| formula | system | theory | remark | mean length of the bonds involved in the stretch [Å] | interatomic force constant along the bond axis, from the Cartesian Hessian [eV/Å²] |
|---|---|---|---|---|---|
| bare InAs(110) | band of the symmetric C-H stretch of CH3 bonded to N (one mode per cell) at the reacting site after the step SiMe3(NMe2) → SiMe3* + NMe2*, 1.6 nm² cell | r²SCAN+rVV10 | the product may have lower forms | 1.105 | 26.0 |